Calculated properties

According to r²SCAN, Zr3Fe5Co3Al (space group R3m, #160) has an average Bader charge of Zr of 1.39 e, an average Bader charge of Fe of -0.54 e, an average Bader charge of Co of -0.72 e and an average Bader charge of Al of 0.67 e.